C1 W2 in P-31m, no. 162, O at a vacancy trap on the W sublattice, O coordinated by 3 W and 1 C, vacancy formation energy included, O from H2O releasing H2, removed W referenced to elemental W by r²SCAN+rVV10 on rescaled r²SCAN geometries (remark: not checked against measurements) -> dissolution energy neglecting zero-point vibrations 2.06 eV, solution energy E_sol with r²SCAN ZPE 1.85 eV
TaN in P-62m, Os on Ta's site, the lowest of the inequivalent sites, rich limits set by the pure elements or spontaneous vacancies, ignoring other compounds by r2SCAN meta-GGA (remark: not checked against measurements; may not be converged with the cell's size) -> heat of solution of bulk osmium at the Ta-rich limit 4.14 eV, heat of solution of bulk osmium at the N-rich limit 1.44 eV
RhAl in Pm-3m, Os on Rh's site by PBEsol on r²SCAN geometries (remark: not checked against measurements) -> heat of solution of osmium (references: bulk Os and bulk Rh) 1.07 eV
Pd2 Si1 in P-62m, no. 189, rhenium at the silicon position (ReSi), lowest-energy inequivalent site by PBEsol on r²SCAN geometries (remark: not checked against measurements) -> heat of solution of rhenium (references: bulk Re and bulk Si) 4.71 eV
an extra Mg atom in amorphous SiOCN with 11% H, charge +2, Fermi level at mid-gap, mean over cells' lowest sites by DD-PBE0 on r²SCAN geometries (remark: not checked against measurements; the glass is a bond-switching model) -> solution energy relative to a free Mg atom -1.43 eV
V in Im-3m, no. 229, fluorine in an interstitial position (F_i), energetically preferred site, F with 6 neighboring V, referenced to F2 gas by PBEsol on rescaled r²SCAN geometries (remark: not checked against measurements; run without spin, though r2SCAN would give the crystal moments) -> dissolution energy neglecting zero-point vibrations -2.04 eV, solution energy E_sol with r²SCAN ZPE -2.01 eV
Al1 C1 Ti2 in P63/mmc, no. 194, F at a vacancy trap on the C sublattice, F neighboring 6 Ti, incl. C vacancy formation, μ_F from HF with H2 as product, μ_C from pure C by PBEsol on rescaled r²SCAN geometries (remark: not checked against measurements) -> dissolution energy neglecting zero-point vibrations 1.58 eV, solution energy E_sol with r²SCAN ZPE 1.52 eV
N3 Nb4 in I4/mmm, no. 139, gallium at the niobium position (GaNb), lowest-energy inequivalent site, rich limits bounded by the elemental phases or spontaneous vacancy formation, competing compounds not considered by RPBE on r²SCAN geometries (remark: not checked against measurements) -> heat of solution of bulk gallium at the Nb-rich limit 2.46 eV, heat of solution of bulk gallium at the N-rich limit 1.09 eV
RuTi in Pm-3m, O trapped at a vacancy of Ti, O next to 1 Ru and 4 Ti, one Ru atom moved from its own site to a site of Ti, including the vacancy's formation, O taken from O2 gas, removed Ti referred to the pure element by r²SCAN+rVV10 on rescaled r²SCAN geometries (remark: not checked against measurements) -> dissolution energy neglecting zero-point vibrations 1.04 eV, solution energy E_sol with r²SCAN ZPE 1.08 eV
glassy Ta2O5, one Kr atom, site of lowest insertion energy in one supercell, nearest atom of the unperturbed glass 2.49 Å from its center, tightest contact Kr–O 2.79 Å by PBE0-D3(BJ) on r²SCAN+rVV10 geometries (remark: not checked against measurements; a learned potential made the glass) -> dissolution energy (referenced to the free gas, negative if favorable) 0.61 eV
glassy Zr2Al2O7, one triplet O2 molecule, most favorable site in one cell, center to nearest glass atom 1.73 Å before insertion, shortest contact after insertion 2.46 Å for O–O by r²SCAN on r²SCAN+rVV10 geometries (remark: not checked against measurements; a learned potential made the glass; bonds of the glass change; the search can miss sites where the gas takes an electron or reacts) -> dissolution energy (referenced to the free gas, negative if favorable) 0.94 eV
Sb_i in amorphous Cu50Zr50, atom relaxed after insertion at the largest voids, unweighted mean over sites by PBEsol on r²SCAN geometries (remark: not checked against measurements; a learned potential made the glass) -> solution energy relative to bulk Sb -0.69 eV
Mg_i in amorphous Ir45Ta55, atom relaxed after insertion at the largest voids, unweighted mean over sites by r2SCAN meta-GGA (remark: not checked against measurements; a learned potential made the glass) -> solution energy relative to bulk Mg 0.91 eV, insertion energy at the transition state of the easiest hop, with respect to bulk Mg 2.54 eV
N5 Ta4 in I4/m, no. 87, lithium at the tantalum position (LiTa) by PBEsol on r²SCAN geometries (remark: not checked against measurements) -> heat of solution of lithium (references: bulk Li and bulk Ta) 0.76 eV
Si2 Zr1 in Cmcm, no. 63, osmium at the zirconium position (OsZr) by PBEsol on r²SCAN geometries (remark: not checked against measurements) -> heat of solution of osmium (references: bulk Os and bulk Zr) 3.50 eV
an extra In atom in amorphous Zr2Al2O7, charge +1, Fermi level at mid-gap, mean over cells' lowest sites by PBEsol on r²SCAN geometries (remark: not checked against measurements; a learned potential made the glass) -> solution energy relative to bulk In 1.05 eV, solution energy relative to a free In atom -1.68 eV